Computed values

crystal  system  functional  remark  stable charge across the gap of amorphous In3GaZn2O8 [e]
near-interface Zn_Al in an a-Al<sub>2</sub>O<sub>3</sub>/a-In<sub>3</sub>GaZn<sub>2</sub>O<sub>8</sub> stack  site in the amorphous Al<sub>2</sub>O<sub>3</sub> film, 2.3 Å off interface 2, CN = 4 (O)  TASK  one site in one model; shallow levels aren't counted  -1